Simulation summary

magnesium fluorosilicate in #148
functional: HSE06
calculated minimum vertical gap between the valence and conduction bands: 10.41 eV